Simulation summary

| Compound | Space group | Case | experiment | Method | Remark | Result |
|---|---|---|---|---|---|---|
| WN (tungsten mononitride) | P6_3mc, hexagonal | neutral vacant W site, 36-atom supercell, N-rich conditions | - | GGA-PBE | - | energy of formation 1.6 eV |
| MgYGa | P-62m, hexagonal | (10-10)-oriented surface, film thickness 18.5 Å | - | PET-OMAD-S (machine-learned potential) | - | E_surf 1.3 J/m2 |
| KNaLi2Te2 | Pmma, orthorhombic | neutral vacant Te site (site 1 of 2), supercell of 24 atoms | - | HSE06@PBE | - | calculated largest energy gap near the Fermi level 1.258 eV; calculated E_LUMO − E_HOMO 0.579 eV |
| Cd2Sn3O8 | C2/m, monoclinic | (100)-oriented surface, film thickness 10.6 Å | - | r²SCAN | - | EA 4.3 eV |
| HfTiN | Cmmm, orthorhombic | (010)-oriented surface, film thickness 7.5 Å | - | GGA-PBEsol | - | E_surf 2.8 J/m2 |
| TiSiC2 | P6_3mc, hexagonal | (11-20)-oriented surface, film thickness 7.9 Å | - | GGA-PBEsol | - | ⟨d_NN⟩ 1.878 Å; film thickness measured between the outermost atomic centers 6.547 Å; shortest interatomic distance 1.781 Å |
| SrCo2As2 | I4/mmm | (101) surface, 11.1 Å film | - | GGA-PBE | - | E_surf 0.9 J/m2 |
| CoIrCl6 | - | In substituting for Ir in a sheet, 1 in 4 | - | GGA-PBE | - | lattice parameter a 6.028 Å; thickness d from the bottommost to the topmost atom 2.763 Å; average distance from the dopant site to its 6 nearest neighbors 2.545 Å; relative variation of the area per atom 2.203 % |
| Ca2SnO4 (calcium orthostannate) | Pbam, orthorhombic | (010)-oriented surface, film thickness 14.5 Å | bulk Ca2SnO4 (Pbam): band gap = 5.05 eV | PW91 | - | calculated bandgap energy 2.8 eV |
| Pt5Rh3 | I4/mmm, tetragonal | neutral vacant Rh site (next to 10 Pt and 2 Rh), -0.5% biaxial strain in the (001) plane, 32-atom supercell | - | LDA | - | density of electronic states g(E) within roughly 0.4 eV on either side of the Fermi level 1.546 states/eV per atom |
| YAl2N3 | P2_1/m, monoclinic | (100)-oriented surface, film thickness 11.1 Å | - | r²SCAN | - | EA 2.6 eV |
| LaPd2Zn | P63/mmc | neutral Zn vacancy, 32-atom cell, from the pure elements | - | GGA-PBE | doubtful: it includes the strain energy of another functional's geometry | energy of formation 1.5 eV |